We ran DFT (PBE) on the (10-10) surface of Zn2SSe [P63mc] (6.8 Å film) and found that its ⟨dNN⟩ is 2.318 angstrom, its film thickness measured between the outermost atomic centers is 6.007 angstrom and its minimum nearest-neighbour distance is 2.203 angstrom.